LuTlSe2 in R-3m, neutral O interstitial, 28-atom cell by DFT (PBEsol) → calculated gap between filled and empty levels 0.265 eV
rock-salt PbSe in Fm-3m, (001) surface, 18.3 Å film by HSE06@PBE → ionization potential 4.6 eV
monoclinic CSi2 (0 1 0) surface in C2/m, 6.5 Å film by DFT (PBE) → mean distance to the nearest neighbour 1.751 Å, distance between the film's outermost nuclei 4.869 Å, shortest distance between two atoms 1.413 Å
monoclinic ZrTi4N5 in C2/m, Sn-for-Ti substitution (SnTi) (site 2 of 2), 1 in 12 by r²SCAN+rVV10 (remark: doubtful: it includes the strain energy of another functional's geometry) → substitution energy 6.5 eV
MgCdZnO3 in P3m1 by DFT (PBEsol) (remark: doubtful) → hole mass (harmonic mean over directions) 0.513 m_e
trigonal manganese(II) metaphosphate in P-31m by DFT (PBEsol) → lattice constant a 4.510 Å, lattice constant c 4.669 Å
monoclinic WMoTe4 in Cm, 2D sheet, 3 layers by r2SCAN meta-GGA (remark: doubtful) → electron affinity 3.9 eV
Al5P2As3 in R3m, neutral P vacancy (site 2 of 2), 40-atom cell by DFT (PBEsol) (remark: doubtful: the moment doesn't fit the electron count, so bands are partly filled on this k-mesh) → net spin moment of the cell 0.778 μB, largest spin moment on one atom 0.048 μB